Computed values

the reaction SiH3CH3* → CH3* + SiH3* on Si-terminated IrSi(011) (axes b < a < c) precovered with 5.1 F per nm² (1.57 nm² cell) was studied in r2SCAN+rVV10//rev-vdW-DF2 (remark: not checked against measurements; it may split as it lands), where its reaction energy E_rxn, non-interacting separate adsorbates equals -0.95 eV.
Within a mean-field microkinetic model on rev-vdW-DF2 (worse than guessing on published processes), thermal AB-cycle ALD of NbSi2 (A = Nb(CH3O)5, B = SiH3CH3) on Si-terminated NbSi2(10-12) (doses: 10 Pa for 2 s then 100 Pa for 10 s, with 5 s purges) (remark: this model missed its lab check; growth from the precursor alone may be false; the model has no sink for the precursor's carbon, so any that stays limits growth; saturation is unsure, as dense layers rebuild the surface; no growth of NbSi2, with solid C favoured; that may be false, as this functional puts deposition too far uphill) is found to have a net growth per cycle (GPC) of Nb at 300 °C of 0.00 atoms/nm² and a net growth per cycle (GPC) of Si at 300 °C of 0.00 atoms/nm².